Simulation summary

Compound	Space group	System	Theory	Strain energy [meV per atom]	Average in-plane normal stress (+ tensile, − compressive) [GPa]
TiRh7	Fm-3m	ε_biax = +2% in the (110) plane	r²SCAN+SOC	18.46	10.31